Calculated properties

r2SCAN+rVV10 gives Pca2₁ HfO2 with 6.25% Ca on cation sites, compensated by vacancies on 3.12% of O sites (Hf30Ca2O62 SQS supercell, one configuration, matched to the polar phase's (111) plane at +2% biaxial strain, own lowest-energy orientation) an effective coordination number of Ca of 5.9, a mean bond length at Ca sites of 2.322 Å, an effective coordination number of Hf of 6.5, a mean bond length at Hf sites of 2.132 Å, an effective coordination number of O of 3.3 and a mean bond length at O sites of 2.138 Å.